Tl2U2O7 [C2/m] | DFT-r2SCAN | formation enthalpy: -2.64 eV per atom
Li4SrP2 [R-3m] | DFT-r2SCAN | total (electronic + ionic) dielectric constant: 14.7